Computed values

rev-vdW-DF2 gives the band of the symmetric N-C stretch of CH3 bonded to N (3 modes per cell) at the reacting site after the step Ge-O-H* + Hf(NMe2)4 → Ge-O-Hf(NMe2)3* + HNMe2 (earlier: GeCl4 binds at O-H and loses Cl as HCl, then H2O replaces the grafted group's Cl with OH, releasing HCl (three times)) on (101) surface of α-cristobalite SiO2 with 4.9 Q³ silanols/nm² (1.6 nm² surface cell) (remark: such values missed their lab check in r2SCAN+rVV10; the product may have lower forms) a harmonic freq. (intensity-weighted avg.) of 938 cm⁻¹. r2SCAN+rVV10 predicts that a gain peak (mostly the symmetric N-H stretch of weakly hydrogen-bonded NH2 bonded to Hf and Si) in the infrared difference spectrum (after less before, reacting groups only, field normal to the surface, 20 cm-1 line width) of the step N-HfCl2(NH2)* + NH3 → N-HfCl(NH2)2* + HCl (earlier: HfCl4 binds at N-H and loses Cl as HCl, then NH3 replaces the grafted group's Cl with NH2, releasing HCl) on (0001) surface of β-Si3N4 bearing 6.0 NH2 and 6.0 NH per square nanometer (1.5 nm² surface cell) (remark: such values missed their lab check in r2SCAN+rVV10; the product may have lower forms) has a wave number (harmonic) of 3389 cm⁻¹.